Co3NiTi2 (space group No. 166) | MVS (remark: doubtful: the cells may be in different spin or electronic states, so their differences needn't come from the stated change) | density of states within about 0.4 eV of the Fermi level: 1.355 states/eV per atom
breathing pyrochlore Cr4CuInS8, Sn substitutional on Cr (SnCr), 1 of 8 replaced | mBEEF | density of states within about 0.4 eV of the Fermi level: 0.096 states/eV per atom | spin polarisation near the Fermi level: -19.83 % | net spin moment of the cell: 20 μB | largest spin moment on one atom: 3.049 μB
hexagonal NiTe | LDA | density of states within about 0.4 eV of the Fermi level: 0.620 states/eV per atom
Nb2Pd9Pt (space group No. 123), neutral missing Pd atom (VPd) (site 3 of 4), 24-atom simulation cell | PBEsol | density of states within about 0.4 eV of the Fermi level: 0.538 states/eV per atom
rhombohedral perovskite CuLaO3 | r2SCAN | density of states within about 0.4 eV of the Fermi level: 0.244 states/eV per atom
Ag2Au3Zn2 (space group No. 12), Cu substitutional on Zn (CuZn), 1 of 8 replaced | MS-PBEl | density of states within about 0.4 eV of the Fermi level: 0.256 states/eV per atom
Nb2Ni (space group No. 140), Zr substitutional on Nb (ZrNb), 1 of 16 replaced | AM05 | density of states within about 0.4 eV of the Fermi level: 1.084 states/eV per atom
W2MoN3 (space group C2), neutral N vacancy, 36-atom cell | r2SCAN | density of states within about 0.4 eV of the Fermi level: 0.476 states/eV per atom